Simulation summary

With a photovoltaic cell's simulation (drift-diffusion, with HSE06's gap and carriers and r²SCAN+rVV10's spectrum), we obtain for Cu2MgGeSe4 (I-4) (light: sun, lifetime: 1, gap: HSE06, bands: hse06) a photovoltaic efficiency η in sunlight of 17.3 %, an open-circuit voltage under solar illumination of 0.66 V, an Isc per watt of incident sunlight of 346 mA/W and a solar cell fill factor in sunlight of 76 %.